Calculated properties

Calculations on monoclinic KSi2O4(OH) (potassium hydrogen disilicate) (C2/m) with r²SCAN shifted to the HSE06 gap yield an E_onset (direct absorption, α = 1/μm) of 7.11 eV, a calculated absorption onset energy minus bandgap of 0.48 eV, an E_onset (direct absorption, α = 10/μm) of 8.81 eV, a direct absorption coefficient at 589 nm of 0.00 per μm and a theoretical maximum power conversion efficiency of a 0.5 μm thick solar cell from direct absorption of 0.0 %.

With r²SCAN shifted to the HSE06 gap, we obtain for monoclinic CaYP7O20 (C2/c) an E_onset (direct absorption, α = 1/μm) of 8.24 eV, a calculated absorption onset energy minus bandgap of 0.83 eV, an E_onset (direct absorption, α = 10/μm) of 8.71 eV, a direct absorption coefficient at 589 nm of 0.00 per μm and a theoretical maximum power conversion efficiency of a 0.5 μm thick solar cell from direct absorption of 0.0 %.